Q: What does r²SCAN+rVV10 give for (Ca, Nb):Hf₀.₅Zr₀.₅O₂, antipolar orthorhombic Pbca, Ca/(all cations) = 6.25%, Nb/(all cations) = 12.5% (zero external stress, random alloy modelled by one Hf₁₃Zr₁₃Nb₄Ca₂O₆₄ SQS) (remark: not checked against measurements)?
A: The relative energy with respect to the ferroelectric Pca2_1 phase is -15.3 meV per formula unit.

Q: What does PBEsol give for (Ca, Nb)-codoped w-GaN with Ca on 16.7% and Nb on 8.33% of cation sites (zero external stress, random alloy modelled by one Ga₃₆Ca₈Nb₄N₄₈ SQS) (remark: not checked against measurements)?
A: The squared thickness-mode coupling factor k_t² is 3.8 %.

Q: What does rev-vdW-DF2 give for CHOH on O-precovered Mo(110) (10.7 O/nm²) (simulation cell of 1.12 nm² in the surface plane) (remark: this method missed its lab check on clean surfaces; the layer has a lower arrangement that the search missed)?
A: The formation energy referenced to gas-phase CH₄, H₂O and H₂ is 1.18 eV.

Task: estimate the harmonic transition-state theory on optB88-vdW//rev-vdW-DF2 result for the reaction Ru(tmm)(CO)3* → Ru(CH2C(CH)CH2)(CO)3* + H* on Ru(10-11) (tmm: trimethylenemethane) (remark: the same calculation in rev-vdW-DF2 missed its lab check on barriers).
Answer: log10(k_1/s⁻¹), forward step, T = 200 °C 8.0, log10(k_1/s⁻¹), forward step, T = 300 °C 8.9, log10(k_1/s⁻¹), forward step, T = 400 °C 9.6, log10 of the reverse rate coefficient in s⁻¹ per surface site at 300 °C, for unit coverages of the reacting species 1.0 and log10 of the reaction probability per incident gas molecule at 300 °C 0.0

Q: What does HSE06 give for the Li-Ca-Sn compound LiCaSn [#187] (at the r2SCAN equilibrium geometry)?
A: The mean Fermi velocity v_F is 5.17 ×10⁵ m/s.

Task: estimate the HSE06 ΔSCF on r²SCAN+rVV10 geometries result for an O atom (bonded to 2 Si of the surface) of reacted O3 (split into O (on Si) and O2 (on N and Si)) on clean (0001) surface of β-Si₃N₄ (adsorbed at an areal density of 0.67/nm²) (remark: not checked against measurements; the surface is metastable, as it has a lower form; other products may be lower).
Answer: O 1s binding energy minus that of O bonded to O in gaseous O₃ -4.50 eV

Task: estimate the optB88-vdW//rev-vdW-DF2 result for CH₃Cl(ads) → CH₃(ads) + Cl(ads) on Si-terminated NiSi₂(111) (remark: the same calculation in rev-vdW-DF2 missed its lab check).
Answer: activation barrier relative to the adsorbed reactant 0.81 eV and transition-state energy referenced to the vapor-phase reactant 0.50 eV

Q: What does rev-vdW-DF2 on r²SCAN+rVV10 geometries give for one Ta atom on free-standing pristine hexagonal bilayer SiO2 (remark: not checked against measurements; a lower path may be missing; a trap on the path costs more to leave; assumes that the spin changes freely)?
A: The through-plane migration barrier across the sheet from the landing site is 0.93 eV.

Task: estimate the r²SCAN+rVV10 result for the reaction Si2H6 → SiH2(SiH3)* + H* (opening one of the surface's Si-O bonds) on dried amorphous SiO2, with strained, exposed Si and 1.4 free OH per nm² (1.45 nm² cell) (remark: not checked against measurements; one patch of a glass that a learned potential made; the slab has a lower form).
Answer: final-state energy with products adsorbed, relative to reactants at infinite separation -1.69 eV

Task: estimate the optB88-vdW//rev-vdW-DF2 result for the reaction SiClF3* → SiClF2* + F* on Si-terminated MnP-type RhSi(011) (axes b < a < c) (remark: the same calculation in rev-vdW-DF2 missed its lab check).
Answer: activation barrier relative to the adsorbed reactant 0.76 eV and transition-state energy referenced to the vapor-phase reactant 0.36 eV

Task: estimate the transition-state theory on r²SCAN+rVV10 result for the reaction O-H* + MoO2Cl2 → O-MoO2Cl* + HCl at a full inhibitor layer of chlorotrimethylsilane (bound by SiMe3Cl + H* → SiC3H9* + HCl; 2.7 per nm²), less one molecule per cell, on amorphous Al2O3 with 7.2 OH per nm² (1.11 nm² cell, gas at 10 Pa) (remark: not checked against measurements; one patch of a glass that a learned potential made; the slab has a lower form; with estimated vibrations).
Answer: log10 of the site-normalized net reaction rate in s⁻¹ at 250 °C, with competing channels neglected 0.3, log10 of the site-normalized net reaction rate in s⁻¹ at 400 °C, with competing channels neglected 0.1 and log10 of the site-normalized net reaction rate in s⁻¹ at 550 °C, with competing channels neglected -0.1

Q: What does TASK on r²SCAN geometries give for GaN (P63mc) with S on 2.78% of the N sites (1.2×10²¹ cm⁻³) (periodic array of neutral dopants, at the undoped r2SCAN lattice, no spin-orbit coupling) (remark: the same calculation in HSE06 missed its lab check)?
A: The computed band gap change of the undoped host at the same electron concentration in a jellium background is -0.045 eV, the optical bandgap increase of the undoped host with as many excess electrons in a homogeneous neutralizing background is 1.480 eV, the conductivity effective mass of the undoped host with an equal electron concentration in jellium is 0.444 mₑ and the unscreened plasma frequency of the undoped host with the same number of electrons in a jellium background is 1.95 eV.

Task: estimate the rev-vdW-DF2//r²SCAN+rVV10 result for the reaction HF(g) → F(surface) + 1/2 H2(g) on initially clean AlN(101̄0) after adsorption of 19.4 F atoms per nm² (lateral cell area of 0.93 nm²) (remark: not checked against measurements; a rebuilt layer, which a real surface needn't reach).
Answer: integral reaction energy at this coverage, averaged from zero coverage -1.00 eV

Q: What does HSE06 (relaxed in HSE06) + transition-state theory with r²SCAN prefactors give for interstitial H in amorphous In-Ga-Zn oxide (In:Ga:Zn = 5:1:6) (mean over sites) (remark: a learned potential made the glass; not checked against measurements)?
A: The log10 proton-transfer rate constant (s⁻¹) at 100 °C, O–H···O → O···H–O, lowest-barrier hop, q = +1 is 6.0, the log10 proton-transfer rate constant (s⁻¹) at 250 °C, O–H···O → O···H–O, lowest-barrier hop, q = +1 is 8.0 and the log10 proton-transfer rate constant (s⁻¹) at 400 °C, O–H···O → O···H–O, lowest-barrier hop, q = +1 is 9.0.

Q: What does r2SCAN give for self-trapped holes (a peroxide at charge +2) in amorphous In-Ga oxide (In:Ga = 1:1) (charge +2, as a peroxide ion, with O bonded to Ga at 1.90 Å, In at 2.42 Å, and O bonded to Ga at 2.05 Å, In at 2.29 Å, In at 2.36 Å) (remark: a learned potential made the glass; the holes would rather be in the valence band)?
A: The O–O bond length is 1.492 Å, the ω_max of the defect (harmonic, host fixed) is 859 cm-1 and the mean atoms-in-molecules (AIM) charge of that oxygen is -0.70 e.

Q: What does rev-vdW-DF2 give for the reaction TiCl* + H* → Ti* + HCl* on Al-terminated γ-TiAl(110)?
A: The d_TS(Ti-Cl), breaking bond is 4.10 Å, the d_TS(Cl-H), forming bond is 1.32 Å, the rigid-slab imaginary frequency at the first-order saddle point, given as a positive number is 22 cm-1, the net QTAIM charge on the adsorbate in the transition state is 0.43 e and the zero-point energy correction to the forward activation energy is -0.02 eV.

Task: estimate the rev-vdW-DF2 on r²SCAN+rVV10 geometries result for the reaction Si-H + H2 → Si-H + H2 of one molecule with one Si-H bond in hydrogenated amorphous silicon nitride (a-SiN:H, 20 at.% H, Si₄₄N₆₂H₂₆ supercell) (attack at Si bearing 1 H and 3 N, leaving H attached to 1 Si, at one 1.47 Å bond selected for a low-energy product) (remark: not checked against measurements; the glass is a bond-switching model).
Answer: pre-reactive complex energy relative to the separated reactants (free molecule and empty glass) -0.17 eV

Q: What does detailed balance with unit sticking on optB88-vdW//rev-vdW-DF2 give for TiI₄(ads) on Ti₅Si₃(0001) with Si/Ti termination (remark: the same calculation in rev-vdW-DF2 missed its lab check on binding energies; its magnetic state may differ from rev-vdW-DF2's; the program warned about an electronic state; some starts fell apart, so it may be short-lived)?
A: The desorption rate constant at 200 °C, log10(k/s⁻¹) is -19.3, the desorption rate constant at 300 °C, log10(k/s⁻¹) is -13.0 and the desorption rate constant at 400 °C, log10(k/s⁻¹) is -8.5.

Task: estimate the rev-vdW-DF2//r²SCAN+rVV10 result for the reaction H(surface) + HBr(g) → Br(surface) + H2(g) on silicon (111), monolayer hydrogen-terminated (one H per top Si atom), after 7.8 H per nm² are replaced by bromine (lateral cell area of 1.15 nm²) (remark: r2SCAN+rVV10 missed its lab check on metals).
Answer: integral reaction energy at this coverage, averaged from zero coverage -0.83 eV and mean differential reaction energy over the coverage step from 5.2 per nm² to this coverage -0.72 eV

Q: What does r²SCAN+rVV10 give for 4L WSe₂ (AbA BaB AcA CaC) (site order: bottom to top, uppercase = anion) (remark: not checked against measurements)?
A: The V_2 − V_1 (mean electrostatic potential at each layer's atoms, layers numbered from the bottom) is 6.8 mV, the net electron transfer from layer 1 to the overlying layer 2 is -0.11 ×10¹² cm⁻², the V_3 − V_2 (mean electrostatic potential at each layer's atoms, layers numbered from the bottom) is -48.1 mV, the net electron transfer from layer 2 to the overlying layer 3 is 1.47 ×10¹² cm⁻², the V_4 − V_3 (mean electrostatic potential at each layer's atoms, layers numbered from the bottom) is -8.0 mV and the net electron transfer from layer 3 to the overlying layer 4 is 0.08 ×10¹² cm⁻².

Q: What does LAK on r²SCAN geometries give for a Ga atom (bonded to 4 O at 1.83 to 1.92 Å) in amorphous InGaZnO4 (defect-free, quenched sample 2) (remark: such values missed their lab check; a learned potential made the glass)?
A: The ⁷¹Ga quadrupolar coupling constant C_Q is 28.5 MHz.

Q: What does B2GP-PLYP-D3(BJ)//ωB97X-D3(BJ) give for the dissociation of gaseous NH into N and H atoms (remark: not checked against measurements)?
A: The bond dissociation energy at 0 K is 3.35 eV.

Task: estimate the scalar-relativistic r²SCAN result for an isolated Rh⁰–Pd⁰ atom pair (lowest state identified, spin-unrestricted SCF).
Answer: spin-squared expectation value ⟨S²⟩ at 1.4 Å 3.77, spin-squared expectation value ⟨S²⟩ at 1.5 Å 3.77, spin-squared expectation value ⟨S²⟩ at 1.6 Å 3.76, spin-squared expectation value ⟨S²⟩ at 1.8 Å 3.77, spin-squared expectation value ⟨S²⟩ at 2 Å 3.78 and spin-squared expectation value ⟨S²⟩ at 2.2 Å 3.79

Task: estimate the HSE06 on r²SCAN+rVV10 geometries result for a bilayer of MoSSe (S-Mo-Se from the bottom) in AbA CbC stacking (site order: bottom to top, uppercase = anion) (remark: not checked against measurements).
Answer: computed E_gap 1.3 eV

Task: estimate the r2SCAN result for the W grain boundary (bcc, Σ25, symmetric tilt, rotation axis [112̄], plane (534)) (remark: this method missed its lab check).
Answer: γ_GB 2.560 J m⁻² and ΔV/A 0.26 Å

Task: estimate the PBE0-D3(BJ) result for the gas-phase reaction Ge(dmamp)2 + NH3 → Ge(NH2)(dmamp) + Hdmamp (dmamp: 1-dimethylamino-2-methyl-2-propoxo).
Answer: imaginary frequency of the transition state (absolute value) 1098 cm-1, d_TS(N-H), breaking bond 1.284 Å, d_TS(Ge-O), breaking bond 2.147 Å, d_TS(O-H), forming bond 1.206 Å and d_TS(Ge-N), forming bond 2.008 Å

Q: What does RPBE//rev-vdW-DF2 give for SiH₂Cl adspecies on the Si termination of NbSi₂(101̄2) (remark: the same calculation in rev-vdW-DF2 missed its lab check)?
A: The formation energy referenced to gas-phase SiH₄, HCl and H₂ is -1.02 eV.

Q: What does PBE0-D3(BJ)//ωB97X-D3(BJ) give for the gas-phase dissociative ionization e⁻ + Zr(OMe)4(OH2) → Zr(OMe)4⁺ + H2O + 2 e⁻ (remark: not checked against measurements)?
A: The thermochemical onset at 0 K is 9.17 eV.

Q: What does transition-state theory on rev-vdW-DF2 on r²SCAN+rVV10 geometries give for one He atom on free-standing graphene with a ten-atom hole (two fused rings) whose 8 rim atoms each carry one H (remark: not checked against measurements; rough, by a factor of ten or more; no tunnelling)?
A: The per-pore rate of crossing the membrane barrier as log₁₀(r/s⁻¹), from the free gas at 25 °C and 1 bar is 5.9 and the per-pore rate of crossing the membrane barrier as log₁₀(r/s⁻¹), from the free gas at 400 °C and 1 bar is 6.9.

Q: What does a collision-limit estimate on ωB97M(2)//PBE0-D3(BJ) give for the gas-phase reaction Y(mmp)3 → Y(mmp)2 + mmp (mmp: 1-methoxy-2-methyl-2-propoxo) (remark: not checked against measurements; the functionals disagree widely)?
A: The upper bound on log10(k∞/s⁻¹) at 200 °C is -39.2, the upper bound on log10(k∞/s⁻¹) at 300 °C is -28.6 and the upper bound on log10(k∞/s⁻¹) at 400 °C is -21.2.

Task: estimate the PBEsol on r²SCAN+rVV10 geometries result for the Pb-site K dopant at a head-to-tail 90° domain wall on the (101) plane of tetragonal PbTiO₃ (charge state -1, defect at fractional coordinates (0, 0, 0) of the nonpolar parent cell, one defect per 89 Å² of domain wall) (remark: not checked against measurements; a lower bound).
Answer: domain-wall motion barrier without the defect, for the same wall area 0.047 eV

Q: What does HSE06-D3(BJ)//r²SCAN+rVV10 give for the reaction Al* + F* + Ga(NMe2)3(g) → Al(NMe2)* + GaF(NMe2)2(g) at a top Al atom (originally bonded to 4 F and 2 O) on amorphous AlOF (in a rebuilt form of the surface, 1.39 nm² cell) (remark: not checked against measurements; one site of one small amorphous model)?
A: The reaction energy ΔE for taking up the ligand is -0.02 eV.